{"formula": "NbFeCoSi", "sg": "F-43m", "case": "+1.5% uniaxial strain along [110]", "xc": "CHGNet 0.3.0 (machine-learned potential)", "energy relative to the unstrained structure [meV per atom]": -0.225, "applied uniaxial stress (σ > 0 for tension) [GPa]": 0.490}
{"formula": "GeSiP2", "sg": "Cm", "case": "+4.5% biaxial strain in the (010) plane", "xc": "DFT (PBEsol)", "longest Si bond length in the first coordination shell [Å]": 2.465, "lattice strain perpendicular to the (010) planes [%]": -1.218}